Computed values

crystal & symmetry & functional & remark & energy relative to the composition-weighted average of K2MgGeSe4 and K2MgGeS4 in their I-42m forms [meV atom⁻¹] \\
\hline
GeK2MgSSe3 & Cm & DFT-HSE06 & doubtful: it includes the strain energy of another functional's geometry & 3.128 \\